First-principles data

[DFT (r2SCAN)] CdZnGe2Bi4 [I-4], -4.5% biaxial strain in the (001) plane, other dimensions held: average nearest-neighbor distance = 2.671 Å, shortest Bi–neighbor distance in the first coordination shell = 2.641 Å, first-shell Bi bond distance (max.) = 2.781 Å